First-principles data

At the transition-state theory on optB88-vdW//r2SCAN+rVV10 level, the reaction O-H* + MoOCl4 → O-MoCl4(OH)* on α-cristobalite SiO2(101) surface with a single-silanol density of 4.9 nm⁻² (1.63 nm² slab cell, gas phase at 10 Pa) (remark: r2SCAN+rVV10 missed its lab check on sticking probabilities; a higher saddle may lie on the way; with estimated vibrations) shows a log10 of the rate constant of the reaction from the adsorbed state in s⁻¹ (250 °C) of 8.1.

According to HSE06 + one-dimensional multiphonon theory, substitutional Os on the Al site in alpha-Al2O3 (R-3c) (N↑ − N↓ equivalent to 3 μB at q = +2 and 2 μB at q = +1) (remark: depends on where the coupling is taken; such values missed their lab check badly, and real capture can be far faster) has a direct multiphonon capture cross-section at 300 K (hole capture at charge +1) of 5.8e-22 cm², a direct multiphonon capture cross-section at 150 K (hole capture at charge +1) of 6.2e-23 cm², a direct multiphonon capture cross-section at 450 K (hole capture at charge +1) of 2.3e-21 cm², a direct multiphonon capture coefficient at 300 K (hole capture at charge +1) of 4.6e-15 cm³/s and an activation energy of the capture cross-section near 300 K (hole capture at charge +1) of 0.08 eV.

According to ωB97M-V/SMD//B3LYP-D4, the aqueous oxidation of the Si-Si bond of SiF-Si across the dimer of a nine-atom cage cut from Si(100) and capped with H (a cluster model of silicon) by HO2⁻ (stepwise oxidative pathway, 1 M etchant, 3 added explicit waters) (remark: this method missed its lab check) has a Gibbs energy barrier at 25 °C (largest rise from the reactants or any minimum reached first, even off the path) of 53.0 kJ/mol, a log10 of the Eyring rate per bond in s⁻¹ (25 °C, 1 mol/L of etchant) of 3.5 and a log10 of the second-order Eyring rate constant per bond in L mol⁻¹ s⁻¹ (25 °C, dilute limit) of 6.3.

At the detailed balance with unit sticking on optB88-vdW//rev-vdW-DF2 level, SiCl3I adsorbed on Ni-terminated δ-Ni2Si(100) (axes b < a < c) (remark: the same calculation in rev-vdW-DF2 missed its lab check on binding energies) shows a log10 of the desorption rate constant in s⁻¹ (200 °C) of 3.4, a log10 of the desorption rate constant in s⁻¹ (300 °C) of 5.7 and a log10 of the desorption rate constant in s⁻¹ (400 °C) of 7.3.

At the transition-state theory on r2SCAN+rVV10 level, MoCl5 adsorbed on a full inhibitor layer of p-toluidine (bound by toluidine → C7H8N* + ½ H2; 2.0 per nm²) on bare (110) face of molybdenum (1.54 nm² slab cell, gas phase at 10 Pa) (remark: not checked against measurements; the adsorbed precursor is ionized, so this holds only at about one per cell; with estimated vibrations) shows a log10 of the equilibrium fractional coverage by the intact molecule, ignoring reactions (400 °C) of 0.0.

At the PBE0-D3(BJ) level, the gas-phase reaction WF5I → WF5 + I shows a bond dissociation enthalpy at 298 K of 171.9 kJ/mol and a reaction entropy at 298 K and 1 bar of 156 J/(mol K).

At the r2SCAN-D4//ωB97X-D3(BJ) level, the gas-phase ion-pair formation e⁻ + ZnMe2(NCMe) → ZnMe(NCMe)⁺ + CH3⁻ + e⁻ (NCMe: acetonitrile) (remark: not checked against measurements) shows a thermochemical threshold energy at 0 K of 7.89 eV.

At the r2SCAN+rVV10 level, HfO2 (polar orthorhombic, Pca2_1) co-doped with Y on 6.25% and Sc on 6.25% of cation sites, with charge-compensating vacancies on 3.12% of the O sublattice (zero stress, one Hf28Y2Sc2O62 SQS supercell, coherent switching path through the t-phase) (remark: not checked against measurements) shows a switching barrier of 45.0 meV per formula unit, an energy of the reversed state relative to the start, with the dopants left in place of 18.4 meV per formula unit and a spontaneous polarization (half the charge switched along c) of 44.9 μC/cm².

At the B2GP-PLYP-D3(BJ)//ωB97X-D3(BJ) level, gaseous TiCl⁺ (triplet, cation of: titanium monochloride) (remark: the singlet is spin-contaminated, so the true gap is probably about twice this) shows an electronic energy of the singlet relative to the triplet of 0.46 eV.

At the transition-state theory on PBE0-D3(BJ) level, the gas-phase reaction Ru(acac)3 + H2 → RuH(acac)2 + Hacac (acac: acetylacetonato) (remark: not checked against measurements; oxidative addition wasn't searched) shows a log10 of the rate per molecule in s⁻¹ under 100 Pa of the co-reactant (200 °C) of -6.1, a log10 of the rate per molecule in s⁻¹ under 100 Pa of the co-reactant (300 °C) of -4.3 and a log10 of the rate per molecule in s⁻¹ under 100 Pa of the co-reactant (400 °C) of -3.0.

At the ωB97M-V//ωB97X-D3(BJ) level, the gas-phase dissociative ionization e⁻ + SiCl(NMe2)2 → Si(NMe2)2⁺ + Cl + 2 e⁻ (remark: not checked against measurements) shows a thermochemical threshold energy at 0 K of 10.36 eV.

At the RPBE//rev-vdW-DF2 level, the reaction CO* → C* + O* on Al-terminated θ-CuAl2(001) precovered with 10.9 O per nm² (1.46 nm² surface supercell) (remark: not checked against measurements; the surface itself rearranges; the layer rearranges into a higher form than its reference, and a lower one may exist; an adsorbed state may be short-lived; the layer has a lower arrangement that the search missed; may include a further rebuilding of the surface) shows a reaction energy (each species adsorbed separately) of -2.49 eV.